First-principles data

beta-GaS [P6_3/mmc, No. 194] by r2SCAN+rVV10 and r2SCAN => strongest infrared line wavenumber 295 1/cm, IR intensity of the most intense mode 456 km/mol, sum of IR intensities 498 km/mol, highest polar LO phonon frequency 359 1/cm
Hg6Si2O7 [C2/m] by r2SCAN meta-GGA => strongest infrared line wavenumber 869 1/cm, IR intensity of the most intense mode 1988 km/mol, sum of IR intensities 11177 km/mol, highest polar LO phonon frequency 1142 1/cm
LiErP4O12 [C2/c, No. 15] by r2SCAN meta-GGA => strongest infrared line wavenumber 1038 1/cm, IR intensity of the most intense mode 2860 km/mol, sum of IR intensities 13243 km/mol, highest polar LO phonon frequency 1340 1/cm
MgIn2SnO6 [R3, No. 146] by r2SCAN meta-GGA => strongest infrared line wavenumber 458 1/cm, IR intensity of the most intense mode 2096 km/mol, sum of IR intensities 6660 km/mol, highest polar LO phonon frequency 659 1/cm
La2YB10O19 [C2, No. 5] by DFT (PBEsol) => strongest infrared line wavenumber 947 1/cm, IR intensity of the most intense mode 3957 km/mol, sum of IR intensities 31341 km/mol, highest polar LO phonon frequency 1472 1/cm
monoclinic Na3YCl6 [P2_1/c, No. 14] by r2SCAN+rVV10 and r2SCAN => strongest infrared line wavenumber 256 1/cm, IR intensity of the most intense mode 277 km/mol, sum of IR intensities 1659 km/mol, highest polar LO phonon frequency 318 1/cm
Ag2ZnSnTeS3 [Cm] by r2SCAN+rVV10 and r2SCAN => strongest infrared line wavenumber 308 1/cm, IR intensity of the most intense mode 310 km/mol, sum of IR intensities 1844 km/mol, highest polar LO phonon frequency 351 1/cm
Ba4SrF10 [I4/m] by r2SCAN meta-GGA => strongest infrared line wavenumber 190 1/cm, IR intensity of the most intense mode 2099 km/mol, sum of IR intensities 3260 km/mol, highest polar LO phonon frequency 349 1/cm